DFT (PBEsol) run on hexagonal AgLi5 [P-62m] finished: mean atomic volume = 17.2 Å³ per atom
r2SCAN meta-GGA run on monoclinic HfCaGeO5 [C2/c] finished: cell length a = 6.829 Å, b-axis lattice constant = 9.104 Å, c-axis length = 7.440 Å, D_calc = 5.808 g/cm³, mean distance to the closest neighbouring atom = 1.879 Å, conventional unit-cell parameter β = 113.4 °